Calculated properties

compound & space group & case & method & E(compound) − E(competing-phase mixture) in DFT-LDA [meV/atom] \\
\hline
tetragonal Al2GeZr & I4/mmm & compare: mixture & LDA against the same mixture relaxed again & 10 \\
tetragonal copper(I) vanadate & I-42m & compare: mixture & LDA against the same mixture relaxed again & -2 \\
K4Hf3Ti9N16 & Pm & compare: mixture & LDA against the same mixture relaxed again & 26 \\
rhombohedral CaCoI4SbSc2 & R3m & compare: mixture & LDA against the same mixture relaxed again & -29 \\
triclinic AcHf15LaO48Sr15 & P1 & compare: mixture & LDA against the same mixture relaxed again & 17 \\
orthorhombic B8PtTa7 & Pmmn & compare: mixture & LDA against the same mixture & 8 \\
hexagonal Fe3Ta & P6_3/mmc & compare: mixture & LDA against the same mixture relaxed again & 125 \\
cubic CoFeSb & F-43m & compare: mixture & LDA against the same mixture relaxed again & 100 \\
SrB12O19 & Pmn21 & compare: mixture & LDA against the same mixture relaxed again & -30 \\
monoclinic H3La2N3 & C2/m & compare: mixture & LDA against the same mixture relaxed again & -13 \\
trigonal Hf4Sc18Zn41 & P3 & compare: mixture & LDA against the same mixture relaxed again & 24 \\
rhombohedral Ba5F12K2 & R-3m & compare: mixture & LDA against the same mixture relaxed again & 27 \\